{"compound": "Ru2Al3", "space_group": "I4/mmm", "method": "PBEsol", "phonon-limited resistivity at 300 K [μΩ cm]": 8.8}